Simulation summary

[DD-RSH-CAM] 3C-SiC (F-43m), Gd on Si's site (remark: this method missed its lab check on levels): FWHM at 300 K of the luminescence from electron capture by a centre of charge 0 = 0.48 eV
[DD-RSH-CAM] HfZrO4 (Cmmm), Fe on Hf's site (remark: this method missed its lab check on levels): PL band width W(300 K) for hole capture by the -2 state = 0.75 eV
[HSE06] ZrO2 (P42/nmc), Ag on Zr's site: FWHM at 300 K of the luminescence from electron capture by a centre of charge -2 = 0.70 eV